Formula, Space group, System, Method, Remark, Result
Mo, "Im-3m, cubic", "randomly placed Cl atoms on Mo sites, c = 6.0/100 per lattice site, no phonons, direction-averaged", r²SCAN + Kubo-Greenwood on PBEsol geometries, -, residual resistivity ρ0 52.8 uOhm cm; ρ_res/c (c = defect concentration) 8.8 μΩ cm per % of sites
Ta, "Im-3m, cubic", "randomly placed W atoms on Ta sites, c = 12.0/100 per lattice site, no phonons, direction-averaged", PBEsol + Kubo-Greenwood, -, residual resistivity ρ0 4.8 uOhm cm; ρ_res/c (c = defect concentration) 0.40 μΩ cm per % of sites
IrAl, "Pm-3m, cubic", "randomly placed Cl atoms on Ir sites, concentration 12% on the iridium sublattice, 6.1 per 100 sites overall, frozen ions, orientationally averaged", LDA + Kubo-Greenwood on PBEsol geometries, "spin-orbit coupling, which is left out, would probably raise it; many defects may have changed form on relaxing; not fully relaxed", residual resistivity ρ0 141 uOhm cm; ρ_res/c (c = defect concentration) 23 μΩ cm per % of sites
Al2La, "Fd-3m, cubic", "randomly placed La vacancies, concentration 18% on the lanthanum sublattice, 5.9 per 100 sites overall, frozen ions, orientationally averaged", PBEsol + Kubo-Greenwood, -, residual resistivity ρ0 98.3 uOhm cm; ρ_res/c (c = defect concentration) 17 μΩ cm per % of sites
Ti45Si30C25 in the amorphous state, -, "melt-quenched, static structure", PBEsol + Kubo-Greenwood, the same calculation in r2SCAN missed its lab check on glasses; some light atoms bonded to each other; a learned potential made the glass, residual resistivity ρ0 200 uOhm cm
Mo54N36O10 in the amorphous state, -, "melt-quenched, static structure", PBEsol + Kubo-Greenwood, the same calculation in r2SCAN missed its lab check on glasses; not fully relaxed; a learned potential made the glass, residual resistivity ρ0 216 uOhm cm
Rh, "Fm-3m, cubic", "randomly placed I atoms on Rh sites, c = 2.9/100 per lattice site, no phonons, direction-averaged", r²SCAN + Kubo-Greenwood on PBEsol geometries, -, residual resistivity ρ0 12.5 uOhm cm; ρ_res/c (c = defect concentration) 4.3 μΩ cm per % of sites
amorphous Ta60C15N25, -, "melt-quenched, atoms at rest", PBEsol + Kubo-Greenwood, the same calculation in r2SCAN missed its lab check on glasses; a learned potential made the glass, residual resistivity ρ0 215 uOhm cm